First-principles data

Compound & Symmetry & Method & Frequency of the lowest Γ-point optical mode (negative values denote imaginary frequencies) [cm^-1] \\
\hline
HfNF & #2 & GGA-PBE & 102.4 \\